Task: estimate the ωB97M-V//ωB97X-D3(BJ) result for the gas-phase dissociative electron attachment e⁻ + TaCl4(OSiMe3) → TaCl3(OSiMe3) + Cl⁻ (remark: not checked against measurements).
Answer: 0 K thermochemical limit for the reaction 0.32 eV

Task: estimate the optB88-vdW on rev-vdW-DF2 geometries result for an ordered monolayer of the thiol C8H18S (R-SH → RS* + H*, R = octyl, H* on a surface anion) on bare wurtzite ZnO(10-10) (remark: not checked against measurements; a small difference, which magnifies errors).
Answer: differential reaction energy per molecule from 2.98 to 3.98 molecules/nm² (negative = favorable) -2.5 eV and differential reaction energy per molecule from 3.98 to 4.47 molecules/nm² (negative = favorable) -2.0 eV

Q: What does r2SCAN with semicore states give for a Zn atom (bonded to 4 O at 1.97 to 2.02 Å) in low-density amorphous InGaZnO4 (5.53 g/cm³) (no defects, quench #7) (remark: such values missed their lab check; a learned potential made the glass)?
A: The C_Q(⁶⁷Zn) is 9.7 MHz.

Q: What does harmonic transition-state theory on optB88-vdW//rev-vdW-DF2 give for the reaction SiHF2* → SiHF* + F* on Mo(110) (remark: the same calculation in rev-vdW-DF2 missed its lab check on barriers)?
A: The log₁₀ of the forward rate constant k_f (s⁻¹) at 200 °C is 7.7, the log₁₀ of the forward rate constant k_f (s⁻¹) at 300 °C is 8.6, the log₁₀ of the forward rate constant k_f (s⁻¹) at 400 °C is 9.2 and the log10 k_b (s⁻¹ per site, unit coverages) at 300 °C is 7.0.

Task: estimate the rev-vdW-DF2 result for Si2H6* → SiH3SiH2* + H* on the Si-terminated Mo3Si(110) surface (remark: the barrier may be too low, as DFT didn't follow the whole path).
Answer: Si-H bond length in the transition state (breaking bond) 2.34 Å, abs(ν_imag) at the TS, rigid slab 423 1/cm, transition-state net Bader charge of the adsorbate -0.49 e and zero-point energy correction to the forward activation energy -0.08 eV

Task: estimate the r2SCAN-D4//ωB97X-D3(BJ) result for the gas-phase dissociative electron attachment e⁻ + Me2C=CH2 → CH3C(CH)CH3⁻ + H (parent molecule: isobutene) (remark: not checked against measurements).
Answer: 0 K thermochemical limit for the reaction 4.03 eV

Q: What does HSE06-D3//r2SCAN+rVV10 give for ZrCp(NMe2)3 adsorbed on Si0.5Ge0.5(100)-(2×1), with one H on each dimer atom (coverage 0.82 per nm², intact) (remark: not checked against measurements; one random arrangement of the alloy)?
A: The E_slab+ads − E_slab − E_ads,free is -0.85 eV.

Task: estimate the ωB97M-V//ωB97X-D3(BJ) result for gaseous TeO2F2 (name: difluorodioxotellurium).
Answer: O 2p character of the vertically ionized orbital 95 % and root-mean-square orbital radius r_rms of the electron removed by vertical ionization 1.4 Å

Q: What does scalar-relativistic r2SCAN give for an isolated pair of neutral Sr and Ba atoms (lowest electronic state found, the interaction energy over the bare nuclei's repulsion) (remark: not checked against measurements)?
A: The screening function χ at an internuclear separation of 2.4 Å is 0.000202, the screening function χ at an internuclear separation of 2.6 Å is 0.000111, the screening function χ at an internuclear separation of 2.8 Å is 5.6e-05, the screening function χ at an internuclear separation of 3 Å is 2.14e-05, the screening function χ at an internuclear separation of 3.25 Å is -1.2e-06 and the screening function χ at an internuclear separation of 3.5 Å is -5.1e-06.

Q: What does r²SCAN give for an interstitial O2 molecule in amorphous In-Ga-Zn oxide (In:Ga:Zn = 5:1:3) (at a site beside a void where it rests at charge -1 as a superoxide ion, with O bonded to In at 2.46 Å, and O bonded to Zn at 2.09 Å, Zn at 2.16 Å, Fermi level at the conduction band minimum, against O2 gas) (remark: a learned potential made the glass; not checked against measurements, and a related check on crystals missed; without dispersion; one site in one model)?
A: The E_form, charge state -1 is 0.18 eV and the E_form, charge state -2 is 0.11 eV.

Q: What does r2SCAN-D4//ωB97X-D3(BJ) give for the gas-phase dissociation SiH2(py) → SiH2 + pyridine (py: pyridine) (remark: not checked against measurements)?
A: The bond cleavage energy at 0 K is 1.54 eV.

Q: What does r2SCAN on r2SCAN+rVV10 geometries give for intact adsorbed AlMe2Cl on bare, unpassivated (110) RuAl (adsorption density 1.00 nm⁻²) (remark: at best metastable, as a reacted form is lower)?
A: The work function with the adsorbate present is 4.62 eV.

Q: What does PBEsol + Boltzmann transport with a constant relaxation time give for intermetallic YAg2 in I4/mmm (r²SCAN geometry) (remark: the same calculation in r2SCAN missed its lab check on Hall coefficients for a constant mean free path)?
A: The normal Hall coefficient at 295 K (low field along a, negative for n-type conduction) is -3.62 ×10⁻¹⁰ m³/C, the weak-field ordinary Hall constant at 295 K for a c-axis field (positive if hole-like) is 1.04 ×10⁻¹⁰ m³/C and the direction-averaged ordinary low-field Hall coefficient R_H at 295 K (negative for electrons) is -2.06 ×10⁻¹⁰ m³/C.

Task: estimate the r2SCAN+rVV10 result for a short-circuited Pt(110)/Hf0.5Zr0.5O2(001)/Pt(110) capacitor with a polar Pca2_1 film (8 cation layers, ordered alloy, fcc Pt strained to match the film, abrupt interfaces, single domain, polarization referenced to cubic fluorite, layers numbered along the polarization direction) (remark: not checked against measurements; the electrode is strained by up to 5.7%; an electrode reconstructed).
Answer: layer-projected DOS at the Fermi energy, cation layer 7 0.0030 per eV per cation and layer-projected DOS at the Fermi energy, cation layer 8 0.039 per eV per cation

Q: What does r²SCAN give for Zr on Hf's site next to a vacancy of O in monoclinic HfO2 in P21/c (charge 0, on the O site with 4 Hf at 2.14 to 2.25 Å) (remark: such values missed their lab check)?
A: The oxygen 1s initial-state core-level shift (CLS) in binding energy with respect to the pristine crystal, for the one atom with the lower value among 2 inequivalent types 3.1 Å from the center of the defect is 0.02 eV, the initial-state ΔE_B(O 1s) w.r.t. perfect crystal (one atom at r = 3.1 Å from defect center, higher-valued of 2 site types at this r) is 0.19 eV, the O 1s binding energy shift relative to defect-free bulk in the initial-state approximation (single atom 3.3 Å from the defect centre) is 0.09 eV, the O 1s binding energy shift relative to defect-free bulk in the initial-state approximation (single atom 3.5 Å from the defect centre) is 0.00 eV, the O 1s binding energy shift relative to defect-free bulk in the initial-state approximation (single atom 3.8 Å from the defect centre) is 0.02 eV and the O 1s binding energy shift relative to defect-free bulk in the initial-state approximation (single atom 4.6 Å from the defect centre) is 0.05 eV.

Task: estimate the r2SCAN-D4//ωB97X-D3(BJ) result for the vapor-phase elimination of atomic Cl from AuCl2 to give AuCl (remark: not checked against measurements).
Answer: bond cleavage energy at 0 K 3.02 eV

Q: What does PBEsol + transition-state theory with r2SCAN vibrations give for an Al vacancy in intermetallic Al3Ir in P6_3/mmc (remark: the same calculation in r2SCAN missed its lab check on diffusion in compounds; the barrier is too low for transition-state theory; the crystal distorts easily, so it may depend on the cell)?
A: The log10 of the defect diffusivity in the basal plane in cm²/s at 300 °C is -3.9.

Q: What does r²SCAN give for an In atom (bonded to 5 O; 3.61 Å from the defect) at an O vacancy (charge +2; the missing O was bonded to 2 Ga and 1 Zn; nearest metals Zn at 2.2 Å, Ga at 2.3 Å, Ga at 2.6 Å, Zn at 3.3 Å and Zn at 3.5 Å) in amorphous In-Ga-Zn-O (In:Ga:Zn = 1:2:1) (remark: not checked against measurements; a learned potential made the glass; without the cell's charged background, about 0.2 eV higher per unit of positive charge; with the core hole its sign may differ)?
A: The In 1s binding energy shift in the initial-state approximation, relative to the In mean in the pristine film is 0.37 eV and the initial-state In 1s core-level binding energy shift relative to the same atom in the defect-free structure is 0.41 eV.

Q: What does r²SCAN give for TiSi2-type titanium digermanide (r2SCAN-relaxed structure, a < b < c)?
A: The ρλ along the a axis at constant λ is 12.8 ×10⁻¹⁶ Ω m², the ρ₀λ product along b (constant mean free path approximation) is 14.8 ×10⁻¹⁶ Ω m², the (ρ₀λ)_c, constant mean free path is 15.4 ×10⁻¹⁶ Ω m² and the product of bulk resistivity and electron mean free path ρ_0λ (constant λ, conductivity averaged over directions) is 14.2 ×10⁻¹⁶ Ω m².

Q: What does ωB97M-V with measured sublimation enthalpies and rev-vdW-DF2's formation energy of the solid give for the reaction 3 Rh(CH2CHCH2)(CO)2(g) + 4 SiH4(g) → Rh3Si4(s) + 3 CH3CHCH2(g) + 6 CO(g) + 13/2 H2(g) (remark: this method missed its lab check)?
A: The enthalpy of reaction at 298 K is -6.88 eV.

Task: estimate the PBEsol result for the band of the rock of NH2 bonded to Si (2 modes per cell) at the reacting site before the step N-H* + SiMe3Cl → N-SiMe2Cl* + CH4 on β-Si3N4(0001) with 6.0 NH2 and 6.0 NH per nm² (1.5 nm² cell) (remark: not checked against measurements; less sure, as it couples to atoms that were held).
Answer: integrated IR absorption intensity per cell, polarised along the surface normal 3.0 km/mol

Task: estimate the HISS result for O_i defect in amorphous In-Zn oxide, cation ratio In:Zn = 5:1 (peroxo species when q = 0, r(O–In) = 2.19, 2.20, 2.64 Å and, for the partner atom, r(O′–In) = 2.13, 2.29 Å) (remark: a learned potential made the glass; not checked against measurements, and a related check on crystals missed; a single hole may be bound too weakly; one site in one model).
Answer: trap depth E_c − E_t (2-/-) 1.11 eV and trap level E_t − E_v (2-/-) 1.69 eV

Task: estimate the TASK on r2SCAN geometries result for P-4m2 Si3Ge with 7.5×10²⁰ Ga atoms/cm³ occupying 2.08% of the Si positions (ordered alloy, periodic array of neutral dopants, site beside 2 Si and 2 Ge, at the undoped r2SCAN lattice, site symmetry mm2, no spin-orbit coupling) (remark: not checked against measurements; another form is close in energy, and other methods may prefer it).
Answer: cell volume times rms matrix element of the dopant potential between valence states separated by 0.57 Å⁻¹ and lying 0.32 eV from the band edge 86 eV Å³

Q: What does ωB97M-V/SMD//B3LYP-D4 with no outer waters give for the aqueous [Al(C6H5O7)(OH)(H2O)2]⁻ ion (octahedral, singlet, ligand bound by 1 alcohol OH and 2 carboxyl O, protonated at coordinated alcohol O; ligand, in any protonation state: citrate)?
A: The partial charge on Al from IAO population analysis is 1.45 e, the intrinsic atomic orbital charge on the citrate ligand is -2.21 e, the mean IAO charge of the aqua ligands is 0.19 e, the partial charge on the hydroxide ligand from intrinsic atomic orbital analysis is -0.63 e and the max q_IAO(H) is 0.447 e.